Simulation summary

Crystal & Space group & Case & Theory & Remark & γ_surf [J m⁻²] \\
\hline
Ga₂AlBAs₄ & Cm & (010)-oriented surface, 5.7 Å thick film & optPBE-vdW & doubtful: it includes the strain energy of another functional's geometry & 0.73 \\
RuRh₈ & I4/mmm & (100)-oriented surface, 12.0 Å thick film & DFT (r2SCAN) & - & 2.65 \\
NaAcPb2S4 & I4/mmm & (100) surface, 5.9 Å film & hybrid DFT (HSE06) & - & 0.23 \\
TiNiCuAl & F-43m & (110)-oriented surface, 8.3 Å thick film & DFT (LDA) & doubtful: it includes the strain energy of another functional's geometry & 2.19 \\
ordered Cd₀.₂₅Zn₀.₇₅Se₀.₅Te₀.₅ & Cm & (010)-oriented surface, 8.4 Å thick film & HISS & doubtful: it includes the strain energy of another functional's geometry & 0.27 \\
EuCuGa₃ & I4mm & (100)-oriented surface, 6.3 Å thick film & DFT (r2SCAN) & not the ground state & 1.09 \\
FeRh5Ga4 & P4/mmm & (110) surface, 6.3 Å film & hybrid DFT (HSE06) & doubtful: it includes the strain energy of another functional's geometry & 1.63 \\
V3Mo8 & C2/m & (100) surface, 4.7 Å film & SevenNet-l3i5 (machine-learned potential) & - & 2.62 \\
Ni₈ZnSi₂ & Immm & (001)-oriented surface, 10.6 Å thick film & DFT (LDA) & doubtful: it includes the strain energy of another functional's geometry & 2.81 \\
HfTi₅In₆ & Immm & (001)-oriented surface, 6.3 Å thick film & SevenNet-l3i5 (machine-learned potential) & - & 1.07 \\
In₂GaAs₂Sb & P-3m1 & (10-10)-oriented surface, 10.2 Å thick film & hybrid DFT (HSE06) & doubtful: it includes the strain energy of another functional's geometry & 0.22 \\
Ti₆Al₂C & Fm-3m & (111)-oriented surface, 14.1 Å thick film & BEEF-vdW & doubtful: it includes the strain energy of another functional's geometry & 1.98 \\
YCuIn & P-62m & (10-10)-oriented surface, 6.4 Å thick film & DFT-PBEsol & - & 1.51 \\
WPd5Cu4 & P4/mmm & (110) surface, 5.9 Å film & DFT (r2SCAN) & - & 1.92 \\
CaAg₄ZnGa₂ & R-3m & (10-10)-oriented surface, 5.1 Å thick film & PET-OMAD-S (machine-learned potential) & - & 0.72 \\
Nb₄ZnSi & P4/mcc & (101)-oriented surface, 5.9 Å thick film & PET-OMAD-S (machine-learned potential) & - & 2.36 \\
YZrBi & I4/mmm & (100)-oriented surface, 6.4 Å thick film & DFT (r2SCAN) & - & 1.27 \\
Cd₂OSe & Cmc2₁ & (100)-oriented surface, 3.7 Å thick film & DFT (r2SCAN) & - & 0.36 \\
PdAuIn₄ & P4/mmm & (101)-oriented surface, 7.4 Å thick film & HISS & doubtful: it includes the strain energy of another functional's geometry & 0.78 \\
W2IrRh & I4/mmm & (100) surface, 7.7 Å film & DFT-PBEsol & - & 3.65 \\
Hf₃Fe₂In & P4/mmm & (101)-oriented surface, 11.7 Å thick film & DFT (r2SCAN) & - & 2.12 \\
ordered Mg₀.₅Zn₀.₅S & P3m1 & (11-20)-oriented surface, 9.7 Å thick film & DFT (r2SCAN) & - & 0.55 \\
Sr3AsBi & Pmmn & (100) surface, 9.6 Å film & PET-MAD-S 1.6 (machine-learned potential) & - & 0.71 \\
InGa₂BAs₄ & Cm & (010)-oriented surface, 9.8 Å thick film & mBEEF & doubtful: it includes the strain energy of another functional's geometry & 0.42 \\
Sc3Zr & P4/mmm & (110) surface, 6.8 Å film & DFT-PBEsol & - & 1.36 \\
SrCaNi₃ & P3m1 & (11-20)-oriented surface, 6.0 Å thick film & PET-OMat-S (machine-learned potential) & - & 0.86 \\
Pd8Sn & I4/mmm & (110) surface, 11.7 Å film & hybrid DFT (HSE06) & doubtful: it includes the strain energy of another functional's geometry & 1.42 \\
Tl2HgBr4 & C2/m & (110) surface, 8.4 Å film & PET-MAD-S 1.6 (machine-learned potential) & - & 0.14 \\
SrIrZn₂ & R-3m & (11-20)-oriented surface, 6.4 Å thick film & PET-OMAD-S (machine-learned potential) & doubtful: the cell's symmetry or starting geometry may have kept it from a lower structure & 1.20 \\
AgCu₅Zn₄ & P4/mmm & (101)-oriented surface, 8.6 Å thick film & DFT (r2SCAN) & - & 1.55 \\
Pt₂AgGa₂ & P4/mbm & (100)-oriented surface, 11.1 Å thick film & PET-MAD-S 1.6 (machine-learned potential) & - & 1.44 \\
Cu2HgGeS3Se & Cm & (010) surface, 11.7 Å film & TM & doubtful: it includes the strain energy of another functional's geometry & 0.51 \\